Computed values

r2SCAN+U shifted to the HSE06 gap predicts that Ca3Co4O9 (space group P1) has a refractive index at long wavelengths of 2.03, an electronic permittivity of 4.11, a refractive index at 589 nm of 2.13, a birefringence at long wavelengths of 0.094, a birefringence at 589 nm of 0.091 and a Abbe number of 11. r2SCAN shifted to the HSE06 gap predicts that PaPuMoO6 (space group P-31c) has a refractive index at long wavelengths of 3.21, an electronic permittivity of 10.3, a refractive index at 589 nm of 0.88, a birefringence at long wavelengths of 0.120, a birefringence at 589 nm of 0.587 and an onset of direct absorption at 1 per μm of 1.03 eV. r2SCAN+rVV10 shifted to the HSE06 gap predicts that Rb2CdP2Se6 (space group P21/c) has a refractive index at long wavelengths of 2.32, an electronic permittivity of 5.37, a refractive index at 589 nm of 2.46, a birefringence at long wavelengths of 0.179, a birefringence at 589 nm of 0.192 and a Abbe number of 11. r2SCAN+rVV10 shifted to the HSE06 gap gives K2ErSbTe4 (space group P2/m) a refractive index at long wavelengths of 3.01, an electronic permittivity of 9.05, a refractive index at 589 nm of 3.97, a birefringence at long wavelengths of 0.407, a birefringence at 589 nm of 1.200 and an onset of direct absorption at 1 per μm of 1.92 eV. In the lab, MnP2O6 (amorphous) shows a refractive index of 1.577 (at 546.06 nm, melt-quenched glass). r2SCAN+U shifted to the HSE06 gap predicts that MnP2O6 (space group C2/c) has a refractive index at long wavelengths of 1.63, an electronic permittivity of 2.66, a refractive index at 589 nm of 1.64, a birefringence at long wavelengths of 0.045, a birefringence at 589 nm of 0.047 and a Abbe number of 73. r2SCAN shifted to the HSE06 gap gives RbKPuO4 (space group Cmcm) a refractive index at long wavelengths of 1.92, an electronic permittivity of 3.70, a refractive index at 589 nm of 1.99, a birefringence at long wavelengths of 0.012, a birefringence at 589 nm of 0.029 and an onset of direct absorption at 1 per μm of 2.83 eV. r2SCAN+U shifted to the HSE06 gap predicts that TlCrWO6 (space group P312) has a refractive index at long wavelengths of 2.37, an electronic permittivity of 5.62, a refractive index at 589 nm of 2.55, a birefringence at long wavelengths of 0.080, a birefringence at 589 nm of 0.096 and an onset of direct absorption at 1 per μm of 2.26 eV. r2SCAN+rVV10 shifted to the HSE06 gap gives BaIn2SnBr6 (space group R3) a refractive index at long wavelengths of 2.18, an electronic permittivity of 4.76, a refractive index at 589 nm of 2.32, a birefringence at long wavelengths of 0.013, a birefringence at 589 nm of 0.046 and a Abbe number of 11.